First-principles data

[r²SCAN] SrZnAl (C2/m): interband part of Im ε(ω) at a photon energy of 0.5 eV = 26, interband part of Im ε(ω) at a photon energy of 0.75 eV = 32, interband part of Im ε(ω) at a photon energy of 1 eV = 26, interband part of Im ε(ω) at a photon energy of 1.25 eV = 22, interband part of Im ε(ω) at a photon energy of 1.5 eV = 24, interband part of Im ε(ω) at a photon energy of 2 eV = 25